{"formula": "Ba2SrAg", "sg": "Pnma", "case": "(010) surface, 11.1 Å film", "xc": "PBEsol", "density of states within about 0.2 eV of the Fermi level [states/eV per atom]": 1.407}
{"formula": "palladium gold antimonide PdAuSb2", "sg": "P-3m1, no. 164", "case": "(10-10) slab, thickness t = 11.1 Å", "xc": "LDA+SOC", "remark": "doubtful", "density of states within about 0.2 eV of the Fermi level [states/eV per atom]": 0.486}
{"formula": "intermetallic La2NiGa6(110) slab", "sg": "Fm-3m, no. 225", "case": "thickness t = 12.5 Å", "xc": "LDA", "density of states within about 0.2 eV of the Fermi level [states/eV per atom]": 0.499}
{"formula": "CaY2Au2CuIn3(110) slab", "sg": "Amm2, no. 38", "case": "thickness t = 7.1 Å", "xc": "r2SCAN", "remark": "doubtful", "density of states within about 0.2 eV of the Fermi level [states/eV per atom]": 0.498}
{"formula": "intermetallic Ta8Co(110) slab", "sg": "I4/mmm, no. 139", "case": "thickness t = 20.3 Å", "xc": "N12", "density of states within about 0.2 eV of the Fermi level [states/eV per atom]": 1.007}
{"formula": "intermetallic UBi2(001) slab", "sg": "P4/nmm, no. 129", "case": "thickness t = 8.8 Å", "xc": "rVV10", "remark": "not the ground state", "density of states within about 0.2 eV of the Fermi level [states/eV per atom]": 1.688, "spin polarisation near the Fermi level [%]": 57.36, "largest spin moment on one atom [μB]": 2.173}
{"formula": "Pt7SnSb2", "sg": "I4/mmm", "case": "(100) surface, 4.0 Å film", "xc": "PBEsol", "density of states within about 0.2 eV of the Fermi level [states/eV per atom]": 0.569}
{"formula": "intermetallic CoNi2Al2", "case": "(001) thin film, ~7 Å thick, indexed on the ordered crystal's axes, outermost Ni replaced by Cu", "xc": "PBEsol", "density of states within about 0.2 eV of the Fermi level [states/eV per atom]": 0.414, "spin polarisation near the Fermi level [%]": 31.72, "largest spin moment on one atom [μB]": 0.308}
{"formula": "Y4CN(110) slab", "sg": "Imma, no. 74", "case": "thickness t = 5.0 Å", "xc": "PBEsol", "density of states within about 0.2 eV of the Fermi level [states/eV per atom]": 0.858}
{"formula": "platinum palladium telluride PtPdTe4", "sg": "C2/m, no. 12", "case": "(110) slab, thickness t = 11.9 Å", "xc": "PBEsol", "density of states within about 0.2 eV of the Fermi level [states/eV per atom]": 0.499}
{"formula": "palladium selenide Pd3Se2", "sg": "R32, no. 155", "xc": "MS1", "density of states within about 0.2 eV of the Fermi level [states/eV per atom]": 0.348}
{"formula": "calcium ruthenium arsenide CaRu2As2", "sg": "I4/mmm, no. 139", "case": "(100) slab, thickness t = 6.2 Å", "xc": "MGGAC", "density of states within about 0.2 eV of the Fermi level [states/eV per atom]": 0.548}
{"formula": "ordered Hf0.25Zr0.5Ti0.25N", "sg": "P3m1, no. 156", "xc": "HSE06", "density of states within about 0.2 eV of the Fermi level [states/eV per atom]": 0.252}
{"formula": "intermetallic ScHfRuCo(110) slab", "sg": "F-43m, no. 216", "case": "thickness t = 8.9 Å", "xc": "r²SCAN+rVV10", "density of states within about 0.2 eV of the Fermi level [states/eV per atom]": 0.725}
{"formula": "Zr4N5", "sg": "I4/m", "xc": "PBEsol", "density of states within about 0.2 eV of the Fermi level [states/eV per atom]": 0.187, "shear modulus (Hill average) [GPa]": 134.8, "Young's modulus (Hill average) [GPa]": 335.2, "elastic constant C11 [GPa]": 389.1, "elastic constant C12 [GPa]": 75.91, "elastic constant C13 [GPa]": 148.8}
{"formula": "intermetallic Rh2CoAl", "case": "(11-20) thin film, approx. thickness 8 Å, Pt instead of the outermost Al", "xc": "HSE12", "density of states within about 0.2 eV of the Fermi level [states/eV per atom]": 0.287, "spin polarisation near the Fermi level [%]": -12.35, "largest spin moment on one atom [μB]": 2.282}
{"formula": "Ti4C3Bi", "sg": "R-3m", "xc": "HSE12", "density of states within about 0.2 eV of the Fermi level [states/eV per atom]": 0.553}
{"formula": "intermetallic Ti2MoAl3", "sg": "Cmmm, no. 65", "xc": "r2SCAN", "density of states within about 0.2 eV of the Fermi level [states/eV per atom]": 0.673}
{"formula": "intermetallic CrRh3(11-20) slab", "sg": "P-6m2, no. 187", "case": "thickness t = 8.0 Å", "xc": "r2SCAN", "density of states within about 0.2 eV of the Fermi level [states/eV per atom]": 1.214}
{"formula": "intermetallic ScZrNi2", "sg": "Fm-3m, no. 225", "xc": "GAM", "density of states within about 0.2 eV of the Fermi level [states/eV per atom]": 0.969, "mean Fermi velocity [10⁵ m/s]": 3.693, "shear modulus (Hill average) [GPa]": 49.36, "Young's modulus (Hill average) [GPa]": 128.9, "elastic constant C11 [GPa]": 167.0, "elastic constant C12 [GPa]": 83.01}
{"formula": "HfZrCS", "sg": "R3m, no. 160", "xc": "PBEsol", "density of states within about 0.2 eV of the Fermi level [states/eV per atom]": 0.098, "shear modulus (Hill average) [GPa]": 132.6, "Young's modulus (Hill average) [GPa]": 321.1, "elastic constant C11 [GPa]": 338.6, "elastic constant C12 [GPa]": 89.61, "elastic constant C13 [GPa]": 115.2}
{"formula": "Au4Cu", "sg": "I4/mmm", "case": "(101) surface, 11.3 Å film", "xc": "SOGGA", "density of states within about 0.2 eV of the Fermi level [states/eV per atom]": 0.307}
{"formula": "intermetallic TiPt2Al(110) slab", "sg": "P4/mmm, no. 123", "case": "thickness t = 8.0 Å", "xc": "MS-B86bl", "density of states within about 0.2 eV of the Fermi level [states/eV per atom]": 0.752}
{"formula": "lanthanum scandium phosphide LaScP", "sg": "I4/mmm, no. 139", "xc": "r2SCAN", "density of states within about 0.2 eV of the Fermi level [states/eV per atom]": 1.187}
{"formula": "intermetallic AgAl(0001) slab", "sg": "P6_3/m, no. 176", "case": "thickness t = 9.4 Å", "xc": "HSE06", "density of states within about 0.2 eV of the Fermi level [states/eV per atom]": 0.251}
{"formula": "intermetallic TbPd2Sn", "case": "(110) thin film, approx. thickness 10 Å, Pb instead of the outermost Sn", "xc": "r2SCAN", "remark": "doubtful: the cell isn't fully relaxed", "density of states within about 0.2 eV of the Fermi level [states/eV per atom]": 1.404, "spin polarisation near the Fermi level [%]": -55.85, "largest spin moment on one atom [μB]": 5.966}
{"formula": "intermetallic Pt7Pd2", "sg": "P-31m, no. 162", "xc": "HSE06", "density of states within about 0.2 eV of the Fermi level [states/eV per atom]": 1.383}
{"formula": "strontium silver zinc silicide SrAgZnSi2", "sg": "I-4m2, no. 119", "xc": "r²SCAN+D3(BJ)", "density of states within about 0.2 eV of the Fermi level [states/eV per atom]": 0.215}
{"formula": "scandium hafnium titanium antimonide ScHfTi2Sb2", "sg": "I4mm, no. 107", "case": "(100) slab, thickness t = 5.9 Å", "xc": "HSE06", "density of states within about 0.2 eV of the Fermi level [states/eV per atom]": 0.920}
{"formula": "manganese titanium selenide Mn2TiSe4", "sg": "Cm, no. 8", "xc": "HSE06", "density of states within about 0.2 eV of the Fermi level [states/eV per atom]": 0.074, "spin polarisation near the Fermi level [%]": 94.31, "largest spin moment on one atom [μB]": 4.545}
{"formula": "intermetallic Mg3Ir2RhIn3(10-10) slab", "sg": "P-62m, no. 189", "case": "thickness t = 6.6 Å", "xc": "HSE06", "density of states within about 0.2 eV of the Fermi level [states/eV per atom]": 0.323}
{"formula": "intermetallic TiFePt2", "case": "(100) thin film, ~8 Å thick ({110} of the parent tetragonal lattice), outermost Fe replaced by Ru", "xc": "r2SCAN", "remark": "doubtful", "density of states within about 0.2 eV of the Fermi level [states/eV per atom]": 0.648, "spin polarisation near the Fermi level [%]": -28.89, "largest spin moment on one atom [μB]": 3.014}